Task: estimate the r2SCAN result for NaZn2 (space group No. 227) (pressurized to 2.5 GPa) (remark: doubtful).
Answer: density of states within about 0.2 eV of the Fermi level 0.298 states/eV per atom

Task: estimate the PBE result for niobium phosphide (space group No. 187) (using the WP cell parameters).
Answer: density of states within about 0.2 eV of the Fermi level 0.285 states/eV per atom and mean Fermi velocity 3.493 10⁵ m/s

Q: What does r2SCAN+rVV10 give for HfZrCrN3 (space group No. 156)?
A: The density of states within about 0.2 eV of the Fermi level is 0.294 states/eV per atom, the spin polarisation near the Fermi level is -9.37 % and the largest spin moment on one atom is 2.447 μB.

Q: What does PBE give for MnFeCo3Ni3 (space group No. 166) (+1.5% isotropic strain within the (0001) plane)?
A: The density of states within about 0.2 eV of the Fermi level is 1.144 states/eV per atom, the spin polarisation near the Fermi level is -25.69 % and the largest spin moment on one atom is 2.838 μB.

Q: What does WC give for PtTe (space group Fm-3m)?
A: The density of states within about 0.2 eV of the Fermi level is 0.527 states/eV per atom and the mean Fermi velocity is 11.34 10⁵ m/s.

Q: What does PBE+SOC give for Li3Mg (space group Fm-3m)?
A: The density of states within about 0.2 eV of the Fermi level is 0.521 states/eV per atom and the mean Fermi velocity is 7.406 10⁵ m/s.

Q: What does vdW-DF-cx give for HfZr2TiN4 (space group No. 12) (+2% [001] uniaxial strain, lateral dimensions fixed)?
A: The density of states within about 0.2 eV of the Fermi level is 0.378 states/eV per atom.

Q: What does PW91 give for NaMoSO (space group No. 160) (+1% isotropic strain within the (0001) plane)?
A: The density of states within about 0.2 eV of the Fermi level is 0.437 states/eV per atom and the mean Fermi velocity is 4.380 10⁵ m/s.

Task: estimate the PBEsol result for ZrSi3C4 (space group No. 6) (pressurized to 3 GPa).
Answer: density of states within about 0.2 eV of the Fermi level 0.243 states/eV per atom

Task: estimate the PBE+D3(BJ) result for Hf2P3I3 (space group No. 6) ((001) biaxial strain, ε∥ = +1.6%, ε⊥ = 0).
Answer: density of states within about 0.2 eV of the Fermi level 0.192 states/eV per atom, energy relative to the unstrained cell 3.561 meV/atom and mean in-plane stress, positive in tension 1.378 GPa

Q: What does PBE give for Al4C2Sn (space group R3m)?
A: The density of states within about 0.2 eV of the Fermi level is 0.216 states/eV per atom.

Q: What does SCAN give for SrNi2As2 (space group No. 139) (using the SrCr2As2 cell parameters)?
A: The density of states within about 0.2 eV of the Fermi level is 0.843 states/eV per atom.

Q: What does PBE give for InAlO2 (space group No. 166)?
A: The density of states within about 0.2 eV of the Fermi level is 0.116 states/eV per atom.

Q: What does PBEsol give for CoCuAl2 (space group No. 123) (pressurized to 2 GPa)?
A: The density of states within about 0.2 eV of the Fermi level is 0.470 states/eV per atom, the mean Fermi velocity is 4.773 10⁵ m/s, the spin polarisation near the Fermi level is 2.63 % and the largest spin moment on one atom is 0.330 μB.

Task: estimate the PBEsol result for NiTa2 (space group No. 225).
Answer: density of states within about 0.2 eV of the Fermi level 1.172 states/eV per atom

Task: estimate the SCAN result for AlCu (space group R-3m) (on the lattice of PtCu).
Answer: density of states within about 0.2 eV of the Fermi level 0.329 states/eV per atom and mean Fermi velocity 8.266 10⁵ m/s

Q: What does PBE+D3(BJ) give for HfTaSe4 (space group P2/m)?
A: The density of states within about 0.2 eV of the Fermi level is 0.351 states/eV per atom.

Task: estimate the WC result for L21 LaCu2In (-1.5% strain applied along the [111] axis).
Answer: density of states within about 0.2 eV of the Fermi level 0.379 states/eV per atom, mean Fermi velocity 5.294 10⁵ m/s, energy relative to the unstrained cell 1.532 meV/atom and uniaxial stress, positive in tension -1.728 GPa

Q: What does r2SCAN give for V6BC3 (space group No. 38)?
A: The density of states within about 0.2 eV of the Fermi level is 0.475 states/eV per atom.

Q: What does PBEsol give for FePdNi6 (space group No. 123) ((001) biaxial strain, ε∥ = +4.5%, ε⊥ = 0)?
A: The density of states within about 0.2 eV of the Fermi level is 1.250 states/eV per atom, the spin polarisation near the Fermi level is -71.46 %, the largest spin moment on one atom is 2.888 μB, the energy relative to the unstrained cell is 57.15 meV/atom and the mean in-plane stress, positive in tension is 16.70 GPa.

Q: What does r2SCAN give for Au2PbPSb (space group No. 38)?
A: The density of states within about 0.2 eV of the Fermi level is 0.349 states/eV per atom.

Task: estimate the PBE result for Cd3PAs (space group No. 67).
Answer: density of states within about 0.2 eV of the Fermi level 0.166 states/eV per atom

Task: estimate the LDA result for silver antimony selenide (space group No. 123) (-0.75% strain applied along the [110] axis).
Answer: density of states within about 0.2 eV of the Fermi level 0.279 states/eV per atom, mean Fermi velocity 4.346 10⁵ m/s, energy relative to the unstrained cell 0.554 meV/atom and uniaxial stress, positive in tension -0.988 GPa

Q: What does PBE give for Ni4SiGe3 (space group No. 6) (-2% isotropic strain within the (001) plane)?
A: The density of states within about 0.2 eV of the Fermi level is 0.322 states/eV per atom and the mean in-plane stress, positive in tension is -5.155 GPa.

Q: What does r2SCAN give for CsCl-type VMn?
A: The density of states within about 0.2 eV of the Fermi level is 0.264 states/eV per atom and the mean Fermi velocity is 5.955 10⁵ m/s.

Q: What does PBEsol give for TaNbSe8 (space group No. 89)?
A: The density of states within about 0.2 eV of the Fermi level is 0.260 states/eV per atom.

Q: What does PBEsol give for AuNiO2 (space group No. 194) (-1.5% strain applied along the [1-100] axis)?
A: The density of states within about 0.2 eV of the Fermi level is 0.542 states/eV per atom, the spin polarisation near the Fermi level is 57.87 %, the largest spin moment on one atom is 0.627 μB, the energy relative to the unstrained cell is 1.111 meV/atom and the uniaxial stress, positive in tension is -2.046 GPa.

Task: estimate the PBEsol result for HfVO4 (space group No. 123) (pressurized to 3 GPa).
Answer: density of states within about 0.2 eV of the Fermi level 0.353 states/eV per atom, spin polarisation near the Fermi level 100 % and largest spin moment on one atom 1.074 μB

Q: What does r2SCAN give for BaYCu2O5 (space group No. 123) (-1.5% isotropic strain within the (001) plane)?
A: The density of states within about 0.2 eV of the Fermi level is 0.457 states/eV per atom and the mean in-plane stress, positive in tension is -5.527 GPa.

Task: estimate the rev-vdW-DF2 result for PbBeSSe (space group P-6m2).
Answer: density of states within about 0.2 eV of the Fermi level 0.202 states/eV per atom

Q: What does PBEsol give for hcp Sc (space group P63/mmc)?
A: The density of states within about 0.2 eV of the Fermi level is 2.018 states/eV per atom.

Q: What does PBE give for RuCo6Ni (space group No. 6)?
A: The density of states within about 0.2 eV of the Fermi level is 1.321 states/eV per atom, the spin polarisation near the Fermi level is -37.60 % and the largest spin moment on one atom is 1.717 μB.